| Crystal | System | Method | Work function [eV] |
|---|---|---|---|
| Ba2Sr2Zn | (001)-oriented slab, thickness: approx. 13 Å, indexing: ordered cell, substitution: Ca for outermost Sr | DFT-r2SCAN | 2.9 |